Relaxed structures from a DFT study of an adatom of vanadium on free-standing monolayer 2H-WS2

They can include metastable forms and reference structures, such as a clean host or a free molecule. Learned potentials proposed many of the starting structures, and made any amorphous part.

A slab (S72VW36, charge +2, net moment 3 μB), relaxed in r2SCAN+rVV10:
109
Lattice="19.0199 0 0 -9.5099 16.4717 0 0 0 19" pbc="T T F"
S 0.004 1.822 7.189
S 3.172 1.83 7.175
S 6.341 1.831 7.166
S 9.51 1.831 7.167
S 12.678 1.828 7.177
S 15.846 1.821 7.19
S -1.586 4.567 7.175
S 1.586 4.573 7.171
S 4.756 4.575 7.167
S 7.925 4.574 7.166
S 11.093 4.574 7.168
S 14.263 4.572 7.171
S -3.171 7.32 7.168
S 0.002 7.32 7.168
S 3.173 7.321 7.171
S 6.341 7.319 7.176
S 9.507 7.318 7.175
S 12.677 7.32 7.17
S -4.762 10.07 7.174
S -1.584 10.068 7.168
S 1.593 10.071 7.176
S 4.764 10.067 7.19
S 7.924 10.059 7.186
S 11.085 10.066 7.188
S -6.344 12.819 7.188
S -3.17 12.814 7.17
S 0.002 12.815 7.171
S 3.176 12.82 7.191
S 6.335 12.808 7.207
S 9.516 12.808 7.207
S -7.919 15.56 7.186
S -4.754 15.559 7.175
S -1.584 15.559 7.168
S 1.585 15.56 7.177
S 4.751 15.559 7.189
S 7.926 15.562 7.208
W 3.181 0.006 8.748
W 6.344 0.004 8.734
W 9.507 0.004 8.735
W -1.585 2.742 8.749
W 1.592 2.749 8.742
W 4.76 2.747 8.734
W 7.925 2.745 8.731
W 11.09 2.747 8.735
W 14.258 2.749 8.743
W 0.001 5.49 8.734
W 3.172 5.489 8.733
W 6.341 5.485 8.734
W 9.509 5.485 8.734
W 12.677 5.489 8.733
W 15.848 5.49 8.734
W -1.585 8.236 8.73
W 1.586 8.236 8.734
W 4.755 8.228 8.742
W 7.925 8.223 8.748
W 11.095 8.227 8.741
W 14.263 8.235 8.733
W -6.343 10.982 8.747
W -3.17 10.983 8.733
W 0 10.983 8.734
W 3.173 10.983 8.749
W -4.748 13.731 8.741
W -1.585 13.73 8.733
W 1.579 13.731 8.744
W 7.927 13.726 8.737
W 0.026 0.001 8.764
W 12.67 0.006 8.751
W 15.826 0.001 8.766
W 6.352 10.959 8.765
W 9.499 10.957 8.763
W -7.91 13.748 8.763
W 4.742 13.747 8.766
S 0.012 1.848 10.313
S 3.182 1.842 10.305
S 6.344 1.833 10.298
S 9.505 1.833 10.298
S 12.668 1.842 10.307
S 15.839 1.849 10.314
S -1.586 4.582 10.301
S 1.587 4.583 10.3
S 4.756 4.575 10.298
S 7.925 4.57 10.297
S 11.093 4.575 10.298
S 14.261 4.583 10.3
S -3.169 7.322 10.295
S -0.001 7.322 10.295
S 3.165 7.315 10.3
S 6.336 7.304 10.305
S 9.514 7.304 10.305
S 12.684 7.315 10.299
S 4.745 10.048 10.313
S 7.925 10.033 10.328
S 11.105 10.046 10.311
S -4.75 10.063 10.3
S -1.585 10.065 10.295
S 1.58 10.064 10.301
S -6.317 12.812 10.311
S -3.163 12.811 10.299
S -0.007 12.811 10.301
S 3.149 12.812 10.314
S 6.318 12.797 10.325
S 9.537 12.796 10.324
S -7.896 15.572 10.327
S -4.739 15.561 10.305
S -1.585 15.559 10.298
S 1.569 15.562 10.307
S 4.729 15.572 10.33
S 7.926 15.584 10.326
V 7.929 13.725 11.834

A slab (S72VW36, charge +2, net moment 3 μB), relaxed in r2SCAN+rVV10:
109
Lattice="19.0199 0 0 -9.5099 16.4717 0 0 0 19" pbc="T T F"
S 6.34 1.834 7.143
S 9.511 1.834 7.143
S 4.756 4.576 7.146
S 7.925 4.577 7.141
S 11.094 4.576 7.147
S -3.173 7.314 7.146
S 0.003 7.315 7.146
S 3.173 7.318 7.143
S 6.342 7.319 7.141
S 9.508 7.319 7.141
S 12.677 7.318 7.143
S -4.758 10.063 7.138
S -1.584 10.063 7.136
S 1.589 10.064 7.138
S 4.759 10.065 7.143
S 7.925 10.064 7.146
S 11.091 10.063 7.143
S -6.345 12.811 7.145
S -3.172 12.812 7.136
S 0.004 12.813 7.136
S 3.177 12.812 7.145
S -4.758 15.561 7.145
S -1.584 15.56 7.138
S 1.59 15.562 7.145
S 0.013 1.838 7.174
S 3.17 1.84 7.158
S 12.682 1.841 7.158
S 15.839 1.838 7.175
S -1.585 4.577 7.155
S 1.593 4.569 7.158
S 14.257 4.569 7.159
S 6.35 12.807 7.158
S 9.502 12.806 7.158
S 7.926 15.542 7.173
S -7.923 15.555 7.154
S 4.756 15.556 7.156
W 3.174 0.003 8.719
W 6.343 0.002 8.705
W 9.509 0.003 8.705
W 12.679 0.004 8.719
W 4.764 2.749 8.715
W 7.925 2.748 8.706
W 11.087 2.749 8.716
W -1.584 2.761 8.718
W 1.61 2.758 8.738
W 14.242 2.759 8.739
W 0.005 5.491 8.719
W 3.178 5.496 8.716
W 6.343 5.492 8.707
W 9.507 5.491 8.708
W 12.672 5.496 8.716
W 15.845 5.491 8.719
W -1.585 8.235 8.704
W 1.588 8.236 8.705
W 4.758 8.234 8.706
W 7.925 8.232 8.707
W 11.092 8.233 8.706
W 14.262 8.236 8.706
W -3.17 10.98 8.699
W 0.001 10.981 8.699
W 3.172 10.979 8.705
W 6.339 10.971 8.715
W 9.511 10.97 8.715
W 12.679 10.977 8.705
W -4.755 13.726 8.704
W -1.584 13.727 8.699
W 1.587 13.727 8.704
W 4.758 13.722 8.719
W 7.926 13.698 8.738
W 11.094 13.721 8.718
W -9.495 16.464 8.717
W 6.328 16.464 8.718
S -0.001 1.829 10.291
S 3.198 1.831 10.287
S 6.35 1.829 10.273
S 9.501 1.829 10.273
S 12.654 1.831 10.288
S 15.854 1.829 10.293
S -1.585 4.594 10.285
S 1.6 4.598 10.287
S 4.765 4.581 10.277
S 7.925 4.576 10.272
S 11.085 4.581 10.278
S 14.25 4.598 10.288
S -3.172 7.33 10.272
S 0.002 7.33 10.272
S 3.174 7.329 10.273
S 6.341 7.319 10.271
S 9.508 7.319 10.272
S 12.676 7.329 10.273
S -4.752 10.067 10.266
S -1.584 10.069 10.263
S 1.583 10.068 10.266
S 4.75 10.058 10.272
S 7.925 10.053 10.278
S 11.1 10.057 10.273
S -6.332 12.804 10.271
S -3.167 12.81 10.263
S -0.001 12.81 10.263
S 3.164 12.805 10.272
S 6.329 12.787 10.287
S 9.523 12.786 10.286
S -7.908 15.546 10.284
S 4.741 15.547 10.284
S -4.745 15.553 10.271
S -1.584 15.554 10.266
S 1.577 15.554 10.272
S 7.925 15.559 10.289
V 17.44 0.911 11.864

A slab (S72VW36, net moment 5 μB), relaxed in r2SCAN+rVV10:
109
Lattice="19.0199 0 0 -9.5099 16.4717 0 0 0 19" pbc="T T F"
S 6.341 7.32 7.25
S -1.585 10.065 7.248
S 1.586 10.065 7.248
S 0.001 12.811 7.248
S 0 1.812 7.31
S 3.171 1.83 7.27
S 6.338 1.831 7.256
S 9.511 1.83 7.25
S 12.684 1.831 7.257
S 15.85 1.83 7.271
S -1.584 4.568 7.264
S 1.585 4.568 7.263
S 4.755 4.572 7.256
S 7.925 4.575 7.25
S 11.096 4.575 7.251
S 14.266 4.572 7.257
S -3.169 7.319 7.25
S 0.001 7.316 7.253
S 3.17 7.319 7.25
S 9.511 7.321 7.25
S 12.68 7.32 7.25
S -4.756 10.066 7.25
S 4.757 10.066 7.25
S 7.928 10.068 7.256
S 11.093 10.068 7.256
S -6.345 12.815 7.264
S -3.173 12.813 7.253
S 3.175 12.813 7.253
S 6.346 12.815 7.264
S 9.51 12.811 7.27
S -7.94 15.565 7.31
S -4.76 15.559 7.264
S -1.585 15.557 7.251
S 1.587 15.557 7.251
S 4.761 15.559 7.264
S 7.941 15.565 7.31
W 3.185 0.009 8.84
W 6.345 -0.001 8.819
W 9.511 0 8.813
W 12.676 -0.001 8.819
W 15.836 0.009 8.84
W 4.76 2.747 8.827
W 7.927 2.746 8.815
W 11.094 2.746 8.815
W 14.261 2.747 8.827
W 1.601 2.752 8.84
W 17.42 2.752 8.84
W -3.172 5.494 8.819
W 0.001 5.492 8.824
W 3.173 5.494 8.818
W 6.342 5.491 8.814
W 9.51 5.49 8.813
W 12.679 5.491 8.815
W -4.755 8.235 8.812
W -1.584 8.237 8.812
W 1.586 8.237 8.812
W 4.756 8.235 8.812
W 7.925 8.234 8.814
W 11.096 8.234 8.815
W -6.337 10.977 8.819
W -3.168 10.98 8.812
W 0.001 10.981 8.81
W 3.17 10.98 8.812
W 6.338 10.977 8.819
W 9.511 10.976 8.827
W -4.753 13.725 8.824
W -1.583 13.725 8.812
W 1.585 13.725 8.813
W 4.754 13.725 8.825
W 7.927 13.709 8.84
W 11.094 13.709 8.84
W 0.001 -0.001 8.881
S 3.185 1.838 10.403
S 6.349 1.831 10.382
S 9.51 1.829 10.377
S 12.672 1.831 10.383
S 15.836 1.838 10.404
S -1.592 4.594 10.391
S 1.593 4.594 10.39
S 4.761 4.582 10.382
S 7.927 4.576 10.376
S 11.094 4.576 10.377
S 14.26 4.582 10.383
S -3.17 7.326 10.377
S 0.001 7.327 10.378
S 3.171 7.326 10.377
S 6.34 7.321 10.376
S 9.51 7.318 10.376
S 12.681 7.321 10.376
S -4.75 10.062 10.377
S -1.583 10.066 10.374
S 1.584 10.066 10.374
S 4.751 10.062 10.377
S 7.922 10.057 10.382
S 11.099 10.057 10.382
S -6.327 12.794 10.391
S -3.163 12.807 10.378
S 0 12.809 10.374
S 3.164 12.807 10.378
S 6.328 12.794 10.391
S 9.511 12.794 10.404
S -4.734 15.553 10.391
S -1.579 15.554 10.377
S 1.58 15.554 10.378
S 4.735 15.553 10.391
S 0.001 1.915 10.466
S -7.85 15.513 10.466
S 7.851 15.513 10.466
V 0.001 -0.001 11.752

A slab (S72VW36, charge +1, net moment 4 μB), relaxed in r2SCAN+rVV10:
109
Lattice="19.0199 0 0 -9.5099 16.4717 0 0 0 19" pbc="T T F"
S 0 1.815 7.248
S 3.174 1.834 7.206
S 6.341 1.834 7.193
S 9.51 1.833 7.186
S 12.68 1.834 7.193
S 15.847 1.834 7.206
S -1.586 4.564 7.211
S 1.587 4.564 7.211
S 4.757 4.576 7.198
S 7.926 4.579 7.19
S 11.094 4.579 7.19
S 14.264 4.576 7.198
S -3.17 7.317 7.195
S 0 7.309 7.2
S 3.171 7.317 7.195
S 6.343 7.323 7.193
S 9.51 7.325 7.193
S 12.678 7.323 7.193
S -4.757 10.065 7.194
S -1.585 10.061 7.191
S 1.586 10.061 7.191
S 4.758 10.065 7.195
S 7.929 10.07 7.203
S 11.091 10.07 7.203
S -6.347 12.813 7.209
S -3.173 12.81 7.193
S 0 12.808 7.187
S 3.174 12.81 7.193
S 6.347 12.813 7.209
S 9.51 12.814 7.218
S -7.929 15.561 7.24
S -4.753 15.558 7.199
S -1.584 15.556 7.187
S 1.585 15.556 7.187
S 4.754 15.558 7.199
S 7.93 15.561 7.24
W 9.51 0.001 8.749
W 3.194 0.012 8.773
W 6.349 0.002 8.756
W 12.672 0.002 8.756
W 15.826 0.012 8.773
W 1.61 2.742 8.784
W 4.765 2.749 8.766
W 7.929 2.748 8.753
W 11.092 2.748 8.753
W 14.256 2.749 8.766
W 17.411 2.742 8.784
W 0 5.484 8.772
W 3.176 5.492 8.764
W 6.344 5.493 8.757
W 9.51 5.493 8.754
W 12.676 5.493 8.757
W 15.845 5.492 8.764
W -4.756 8.235 8.757
W -1.585 8.233 8.758
W 1.586 8.233 8.758
W 4.756 8.235 8.757
W 7.926 8.236 8.76
W 11.095 8.235 8.76
W -6.338 10.977 8.765
W -3.169 10.979 8.755
W 0 10.978 8.752
W 3.17 10.979 8.755
W 6.338 10.977 8.765
W 9.51 10.979 8.775
W -4.751 13.726 8.764
W -1.583 13.725 8.751
W 1.584 13.725 8.751
W 4.752 13.726 8.764
W 7.924 13.716 8.789
W 11.096 13.715 8.789
W 9.51 16.46 8.802
S 3.197 1.835 10.343
S 6.354 1.832 10.321
S 9.51 1.83 10.315
S 12.666 1.832 10.321
S 15.823 1.835 10.343
S -1.596 4.587 10.335
S 1.597 4.587 10.335
S 4.766 4.582 10.326
S 7.929 4.577 10.318
S 11.092 4.576 10.318
S 14.255 4.582 10.325
S -3.172 7.324 10.323
S 0 7.323 10.324
S 3.173 7.324 10.323
S 6.341 7.321 10.321
S 9.51 7.318 10.322
S 12.679 7.32 10.321
S -4.749 10.061 10.322
S -1.583 10.065 10.318
S 1.584 10.065 10.318
S 4.75 10.061 10.322
S 7.921 10.058 10.33
S 11.1 10.058 10.33
S -6.323 12.796 10.334
S -3.162 12.808 10.319
S 0 12.809 10.314
S 3.162 12.808 10.319
S 6.324 12.796 10.334
S 9.51 12.8 10.35
S -4.728 15.555 10.328
S -1.577 15.555 10.315
S 1.578 15.555 10.315
S 4.729 15.555 10.328
S 0 1.871 10.368
S -7.852 15.537 10.372
S 7.853 15.537 10.372
V 9.511 16.422 11.814

A slab (S72VW36, charge +1, net moment 4 μB), relaxed in r2SCAN+rVV10:
109
Lattice="19.0199 0 0 -9.5099 16.4717 0 0 0 19" pbc="T T F"
S 3.176 1.831 7.137
S 6.343 1.83 7.132
S 9.513 1.832 7.135
S 12.685 1.838 7.147
S -1.585 4.577 7.137
S 1.59 4.578 7.132
S 4.759 4.574 7.129
S 7.929 4.574 7.131
S 11.097 4.574 7.139
S 14.261 4.568 7.148
S -3.173 7.317 7.135
S -0.001 7.32 7.13
S 3.172 7.321 7.125
S 6.343 7.318 7.126
S 9.512 7.317 7.131
S 12.68 7.317 7.136
S -4.757 10.065 7.133
S -1.587 10.066 7.129
S 1.584 10.066 7.125
S 4.755 10.064 7.125
S 7.928 10.062 7.13
S 11.096 10.063 7.134
S -6.345 12.813 7.14
S -3.174 12.813 7.133
S -0.001 12.813 7.128
S 3.171 12.812 7.128
S 6.341 12.805 7.132
S 9.512 12.805 7.139
S -4.76 15.559 7.139
S -1.586 15.558 7.132
S 1.586 15.561 7.134
S 4.754 15.556 7.135
S 0.009 1.833 7.154
S 15.844 1.835 7.159
S 7.928 15.548 7.154
S -7.931 15.56 7.151
W 0.003 -0.001 8.713
W 3.17 0.004 8.707
W 6.341 0.001 8.698
W 9.509 0.001 8.697
W 12.679 0 8.702
W 4.762 2.747 8.697
W 7.926 2.746 8.696
W 11.092 2.746 8.705
W -1.577 2.76 8.703
W 1.607 2.759 8.701
W 14.252 2.753 8.725
W -3.171 5.492 8.704
W 0.004 5.494 8.698
W 3.176 5.496 8.692
W 6.343 5.491 8.692
W 9.51 5.49 8.697
W 12.677 5.493 8.706
W -4.757 8.236 8.698
W -1.585 8.237 8.694
W 1.587 8.237 8.689
W 4.757 8.234 8.688
W 7.925 8.232 8.692
W 11.094 8.233 8.697
W -3.171 10.981 8.694
W 0 10.981 8.69
W 3.17 10.979 8.689
W 6.338 10.973 8.692
W 9.511 10.973 8.698
W 12.679 10.979 8.699
W -4.756 13.727 8.7
W -1.585 13.727 8.694
W 1.585 13.726 8.692
W 4.754 13.721 8.696
W 7.924 13.7 8.703
W 11.092 13.724 8.708
W 6.33 16.458 8.701
S 3.186 1.837 10.266
S 6.345 1.831 10.261
S 9.504 1.828 10.263
S 12.663 1.826 10.274
S 15.86 1.824 10.271
S 0.018 1.856 10.285
S -1.581 4.591 10.266
S 1.597 4.592 10.261
S 4.761 4.58 10.257
S 7.924 4.576 10.259
S 11.089 4.578 10.267
S 14.259 4.591 10.275
S -3.169 7.327 10.261
S 0.004 7.327 10.256
S 3.173 7.326 10.253
S 6.34 7.32 10.254
S 9.508 7.32 10.259
S 12.678 7.326 10.264
S -4.753 10.067 10.26
S -1.583 10.067 10.255
S 1.585 10.066 10.252
S 4.752 10.061 10.253
S 7.923 10.058 10.258
S 11.096 10.06 10.262
S -6.337 12.807 10.265
S -3.168 12.81 10.258
S 0 12.81 10.255
S 3.167 12.805 10.255
S 6.331 12.792 10.26
S 9.513 12.793 10.267
S 4.744 15.546 10.264
S 7.91 15.529 10.281
S -7.922 15.555 10.277
S -4.751 15.556 10.264
S -1.585 15.555 10.259
S 1.58 15.552 10.26
V 17.476 0.879 11.875

A slab (S72VW36, charge +1, net moment 6 μB), relaxed in r2SCAN+rVV10:
109
Lattice="19.0199 0 0 -9.5099 16.4717 0 0 0 19" pbc="T T F"
S 6.334 1.829 7.248
S 9.51 1.833 7.24
S 12.687 1.829 7.248
S 4.754 4.574 7.248
S 7.927 4.573 7.241
S 11.093 4.573 7.241
S 14.267 4.574 7.248
S -3.172 7.316 7.242
S 0.001 7.318 7.245
S 3.173 7.316 7.242
S 6.338 7.318 7.241
S 9.51 7.323 7.241
S 12.683 7.318 7.241
S -4.756 10.069 7.242
S -1.582 10.063 7.239
S 1.583 10.063 7.239
S 4.757 10.069 7.242
S 7.931 10.066 7.247
S 11.091 10.066 7.247
S -3.176 12.811 7.244
S 0.001 12.814 7.239
S 3.178 12.811 7.244
S -1.584 15.555 7.241
S 1.584 15.555 7.241
S 0.001 1.813 7.308
S 3.172 1.827 7.265
S 15.849 1.827 7.265
S -1.581 4.565 7.257
S 1.582 4.565 7.257
S -6.342 12.813 7.255
S 6.343 12.813 7.255
S 9.511 12.814 7.264
S -7.944 15.564 7.308
S -4.761 15.562 7.256
S 4.762 15.562 7.256
S 7.945 15.564 7.308
W 3.182 0.006 8.836
W 9.51 0.004 8.804
W 15.839 0.006 8.836
W 7.923 2.743 8.806
W 11.098 2.743 8.806
W 1.605 2.75 8.836
W 4.76 2.752 8.82
W 14.261 2.752 8.82
W 17.416 2.75 8.836
W -3.167 5.491 8.812
W 0.001 5.496 8.818
W 3.168 5.491 8.812
W 6.346 5.488 8.806
W 9.51 5.494 8.804
W 12.675 5.488 8.806
W -4.755 8.24 8.804
W -1.589 8.234 8.805
W 1.59 8.234 8.805
W 4.756 8.24 8.804
W 7.921 8.23 8.806
W 11.1 8.23 8.806
W -3.164 10.977 8.804
W 0.001 10.985 8.802
W 3.165 10.977 8.804
W 6.342 10.974 8.811
W 9.511 10.98 8.819
W 12.679 10.974 8.811
W -4.753 13.73 8.818
W -1.588 13.723 8.804
W 1.589 13.723 8.804
W 4.754 13.73 8.818
W 7.92 13.704 8.834
W 11.101 13.704 8.834
W -3.161 16.468 8.811
W 3.161 16.468 8.811
W 0 0.004 8.882
S 3.189 1.837 10.399
S 6.348 1.829 10.375
S 9.51 1.832 10.369
S 12.673 1.829 10.375
S 15.832 1.836 10.399
S -1.59 4.594 10.386
S 1.591 4.594 10.386
S 4.761 4.585 10.376
S 7.93 4.574 10.368
S 11.091 4.574 10.368
S 14.26 4.585 10.376
S -3.173 7.325 10.37
S 0.001 7.331 10.372
S 3.174 7.325 10.37
S 6.338 7.318 10.369
S 9.511 7.32 10.368
S 12.684 7.318 10.369
S -4.75 10.064 10.37
S -1.58 10.065 10.367
S 1.581 10.065 10.367
S 4.751 10.064 10.37
S 7.925 10.055 10.375
S 11.096 10.054 10.375
S -6.322 12.791 10.386
S -3.165 12.805 10.371
S 0.001 12.812 10.367
S 3.166 12.805 10.371
S 6.323 12.791 10.386
S 9.511 12.795 10.397
S -4.732 15.555 10.386
S -1.576 15.552 10.37
S 1.577 15.552 10.37
S 4.733 15.555 10.386
S 0 1.917 10.465
S -7.852 15.511 10.465
S 7.853 15.511 10.465
V 0 0 11.761

A slab (S72VW36, charge +2, net moment 3 μB), relaxed in HSE06:
109
Lattice="18.9535 0 0 -9.4768 16.4142 0 0 0 19" pbc="T T F"
S 0.005 1.815 7.177
S 3.161 1.822 7.164
S 6.319 1.824 7.154
S 9.477 1.823 7.154
S 12.635 1.822 7.164
S 15.792 1.815 7.178
S -1.579 4.55 7.163
S 1.581 4.557 7.159
S 4.74 4.558 7.155
S 7.898 4.558 7.154
S 11.056 4.558 7.155
S 14.215 4.556 7.159
S -3.159 7.294 7.156
S 0.002 7.294 7.156
S 3.162 7.295 7.159
S 6.32 7.294 7.164
S 9.475 7.294 7.164
S 12.634 7.295 7.159
S -4.744 10.034 7.163
S -1.578 10.032 7.156
S 1.588 10.035 7.164
S 4.748 10.031 7.178
S 7.898 10.025 7.177
S 11.048 10.031 7.177
S -6.322 12.773 7.177
S -3.159 12.768 7.159
S 0.003 12.769 7.159
S 3.165 12.774 7.178
S 6.313 12.763 7.197
S 9.484 12.763 7.196
S -7.892 15.504 7.177
S -4.738 15.504 7.164
S -1.578 15.503 7.155
S 1.581 15.504 7.165
S 4.735 15.504 7.178
S 7.898 15.508 7.197
W 0.025 0.002 8.749
W 3.17 0.005 8.732
W 6.322 0.003 8.717
W 9.474 0.003 8.717
W 12.627 0.005 8.733
W -1.578 2.732 8.732
W 1.586 2.739 8.726
W 4.744 2.737 8.717
W 7.898 2.735 8.713
W 11.053 2.737 8.717
W 14.21 2.739 8.726
W -3.159 5.47 8.717
W 0.002 5.471 8.717
W 3.162 5.47 8.716
W 6.32 5.466 8.717
W 9.477 5.466 8.717
W 12.635 5.47 8.716
W -4.738 8.206 8.717
W -1.579 8.207 8.714
W 1.581 8.206 8.718
W 4.739 8.199 8.726
W 7.898 8.195 8.733
W 11.057 8.199 8.725
W -6.319 10.943 8.732
W -3.158 10.944 8.717
W 0.001 10.944 8.718
W 3.162 10.944 8.733
W 6.328 10.921 8.75
W 9.468 10.921 8.749
W -7.882 13.697 8.749
W -4.731 13.681 8.725
W -1.578 13.681 8.716
W 1.574 13.682 8.726
W 7.899 13.678 8.724
W 15.772 0.001 8.75
W 4.726 13.697 8.75
S 0.012 1.843 10.292
S 3.172 1.835 10.284
S 6.323 1.826 10.275
S 9.473 1.826 10.276
S 12.625 1.835 10.285
S 15.785 1.843 10.293
S -1.579 4.566 10.28
S 1.583 4.566 10.278
S 4.741 4.558 10.276
S 7.898 4.554 10.275
S 11.056 4.558 10.276
S 14.213 4.567 10.279
S -3.157 7.296 10.274
S -0.001 7.296 10.274
S 3.155 7.289 10.279
S 6.314 7.278 10.284
S 9.482 7.278 10.284
S 12.641 7.289 10.278
S -4.732 10.027 10.279
S -1.579 10.029 10.274
S 1.574 10.027 10.28
S 4.728 10.011 10.293
S 7.898 9.998 10.307
S 11.069 10.011 10.292
S -6.294 12.766 10.292
S -3.15 12.765 10.278
S -0.007 12.765 10.279
S 3.137 12.766 10.293
S 6.297 12.753 10.305
S 9.501 12.752 10.305
S -7.868 15.518 10.307
S -4.721 15.506 10.284
S -1.579 15.504 10.276
S 1.564 15.506 10.285
S 4.712 15.518 10.308
S 7.899 15.528 10.305
V 7.899 13.677 11.846

A slab (S72VW36, charge +1, net moment 4 μB), relaxed in HSE06:
109
Lattice="18.9535 0 0 -9.4768 16.4142 0 0 0 19" pbc="T T F"
S 9.478 1.826 7.147
S 7.898 4.562 7.149
S 11.056 4.562 7.149
S -1.58 10.028 7.15
S 1.58 10.027 7.15
S 0 12.764 7.147
S -1.578 15.502 7.147
S 1.58 15.502 7.148
S 0.001 1.813 7.197
S 3.162 1.827 7.163
S 6.319 1.826 7.152
S 12.636 1.827 7.153
S 15.792 1.827 7.164
S -1.581 4.551 7.167
S 1.581 4.55 7.167
S 4.74 4.559 7.155
S 14.213 4.56 7.155
S -3.16 7.293 7.153
S 0 7.286 7.157
S 3.159 7.292 7.153
S 6.319 7.296 7.151
S 9.476 7.298 7.151
S 12.634 7.297 7.151
S -4.741 10.031 7.153
S 4.74 10.03 7.153
S 7.9 10.033 7.159
S 11.052 10.034 7.159
S -6.324 12.768 7.165
S -3.162 12.766 7.152
S 3.162 12.766 7.152
S 6.324 12.768 7.165
S 9.477 12.768 7.173
S -7.901 15.505 7.192
S -4.737 15.504 7.158
S 4.738 15.504 7.158
S 7.901 15.505 7.192
W 3.179 0.01 8.726
W 6.326 0.001 8.711
W 9.477 0.001 8.705
W 12.63 0.002 8.711
W 15.776 0.01 8.726
W 1.601 2.734 8.735
W 4.747 2.739 8.719
W 7.901 2.738 8.708
W 11.054 2.738 8.708
W 14.208 2.74 8.719
W 17.354 2.735 8.734
W 0 5.467 8.723
W 3.164 5.473 8.717
W 6.321 5.473 8.711
W 9.477 5.473 8.708
W 12.632 5.474 8.711
W 15.79 5.473 8.716
W -4.739 8.207 8.711
W -1.58 8.205 8.711
W 1.58 8.205 8.711
W 4.739 8.206 8.711
W 7.897 8.206 8.713
W 11.055 8.206 8.713
W -6.317 10.939 8.717
W -3.158 10.941 8.709
W 0 10.941 8.707
W 3.158 10.941 8.709
W 6.316 10.939 8.717
W 9.476 10.94 8.726
W -4.736 13.678 8.717
W -1.578 13.678 8.707
W 1.578 13.678 8.707
W 4.736 13.678 8.717
W 7.896 13.668 8.737
W 11.058 13.668 8.738
W 9.477 16.407 8.748
S 3.183 1.829 10.289
S 6.331 1.825 10.271
S 9.478 1.824 10.266
S 12.624 1.825 10.271
S 15.772 1.829 10.289
S 0 1.86 10.304
S -1.59 4.572 10.281
S 1.59 4.571 10.281
S 4.747 4.566 10.274
S 7.901 4.561 10.268
S 11.053 4.561 10.268
S 14.206 4.567 10.274
S -3.161 7.299 10.271
S 0 7.298 10.272
S 3.16 7.299 10.271
S 6.318 7.295 10.27
S 9.476 7.293 10.27
S 12.635 7.296 10.27
S -4.734 10.027 10.271
S -1.578 10.031 10.267
S 1.578 10.03 10.267
S 4.733 10.027 10.271
S 7.893 10.023 10.277
S 11.059 10.023 10.277
S -6.303 12.753 10.281
S -3.152 12.764 10.269
S 0 12.765 10.265
S 3.152 12.764 10.269
S 6.304 12.753 10.281
S 9.477 12.755 10.293
S -7.841 15.486 10.306
S -4.716 15.501 10.276
S -1.572 15.501 10.266
S 1.574 15.501 10.266
S 4.717 15.501 10.277
S 7.841 15.485 10.308
V 9.479 16.38 11.853

A slab (S72VW36, net moment 3 μB), relaxed in HSE06:
109
Lattice="18.9535 0 0 -9.4768 16.4142 0 0 0 19" pbc="T T F"
S -0.002 1.816 7.246
S 3.158 1.823 7.212
S 6.312 1.824 7.201
S 9.473 1.824 7.189
S 12.632 1.824 7.195
S 15.784 1.827 7.198
S -1.582 4.559 7.198
S 1.581 4.552 7.209
S 4.736 4.554 7.202
S 7.893 4.557 7.19
S 11.052 4.558 7.186
S 14.211 4.559 7.191
S -3.159 7.297 7.183
S 0.002 7.294 7.189
S 3.159 7.294 7.191
S 6.316 7.291 7.189
S 9.473 7.292 7.186
S 12.633 7.293 7.182
S -4.737 10.03 7.183
S -1.577 10.032 7.183
S 1.582 10.032 7.187
S 4.739 10.032 7.192
S 7.895 10.027 7.195
S 11.054 10.027 7.191
S -6.319 12.765 7.198
S -3.159 12.768 7.189
S 0.002 12.768 7.187
S 3.165 12.77 7.195
S 6.327 12.771 7.209
S 9.474 12.755 7.198
S -7.905 15.504 7.246
S -4.745 15.507 7.208
S -1.58 15.503 7.191
S 1.581 15.502 7.191
S 4.747 15.508 7.209
S 7.914 15.512 7.256
W 9.476 0.001 8.747
W 11.048 2.738 8.747
W -3.163 5.481 8.746
W 9.475 5.47 8.744
W 12.629 5.474 8.742
W -1.579 8.21 8.742
W 1.579 8.21 8.746
W 4.739 8.206 8.748
W 7.895 8.199 8.747
W 11.055 8.199 8.742
W 14.213 8.206 8.739
W -6.311 10.934 8.746
W -3.156 10.941 8.741
W 0.001 10.943 8.743
W 3.158 10.943 8.748
W -1.577 13.676 8.746
W 1.579 13.677 8.748
W 0.017 0.01 8.813
W 3.174 0.014 8.781
W 12.63 0 8.753
W 15.775 0.035 8.774
W 1.599 2.741 8.781
W 4.736 2.734 8.766
W 7.899 2.736 8.751
W 14.209 2.739 8.756
W 17.335 2.747 8.764
W -0.002 5.479 8.756
W 3.16 5.478 8.756
W 6.32 5.473 8.751
W 6.315 10.938 8.754
W 9.477 10.935 8.756
W 7.918 13.644 8.774
W 11.047 13.638 8.764
W -4.733 13.673 8.756
W 4.738 13.678 8.762
W -3.152 16.412 8.755
S 3.173 1.832 10.341
S 6.328 1.823 10.313
S 9.476 1.823 10.306
S 12.622 1.827 10.307
S 15.769 1.846 10.334
S -1.593 4.582 10.31
S 1.584 4.582 10.318
S 4.743 4.568 10.313
S 7.899 4.56 10.306
S 11.053 4.561 10.302
S 14.206 4.572 10.303
S -3.162 7.303 10.299
S -0.003 7.306 10.304
S 3.158 7.303 10.307
S 6.317 7.294 10.306
S 9.477 7.291 10.302
S 12.635 7.295 10.299
S -4.733 10.024 10.299
S -1.579 10.031 10.299
S 1.578 10.032 10.303
S 4.734 10.027 10.307
S 7.894 10.017 10.307
S 11.063 10.016 10.303
S -6.305 12.743 10.31
S 6.311 12.75 10.317
S 9.484 12.733 10.334
S -3.15 12.759 10.304
S 0 12.764 10.303
S 3.153 12.763 10.309
S -4.716 15.494 10.318
S -1.572 15.497 10.307
S 1.574 15.5 10.306
S 4.721 15.505 10.317
S -0.018 1.906 10.353
S -7.835 15.445 10.353
S 7.849 15.474 10.354
V 0.038 0.022 11.818
